With transition-state theory on r²SCAN+rVV10 (no better than guessing on published processes), we obtain for the initial uptake of tricarbonyl(1,3-cyclohexadiene)ruthenium after the inhibitor butanal (100 Pa; a layer with a one-molecule gap in each cell wherever it stays) on pristine TiN(100) against an amorphous SiO<sub>2</sub> surface carrying 4.1 OH groups per nm² (precursor partial pressure 10 Pa) (remark: this method missed its lab check on sticking probabilities; first steps on ideal surfaces, not a film's selectivity; one patch of a glass that a learned potential made; the limits are for a further step that takes 1 s or no time; the slab has a lower form; this approach missed its lab check on selectivity; uptake on SiO2 may be too low; uptake on TiN(100) is rough) a lower end of the estimated range of log10 of the TiN(100) versus SiO<sub>2</sub> uptake-rate ratio at 150 °C of -19.4, a lower end of the estimated range of log10 of the TiN(100) versus SiO<sub>2</sub> uptake-rate ratio at 250 °C of -15.7, a lower end of the estimated range of log10 of the TiN(100) versus SiO<sub>2</sub> uptake-rate ratio at 350 °C of -13.2, an upper limit of log10 of the uptake rate on TiN(100) over that on SiO<sub>2</sub> at 150 °C of -8.3, an upper limit of log10 of the uptake rate on TiN(100) over that on SiO<sub>2</sub> at 250 °C of -4.6 and an upper limit of log10 of the uptake rate on TiN(100) over that on SiO<sub>2</sub> at 350 °C of -4.2.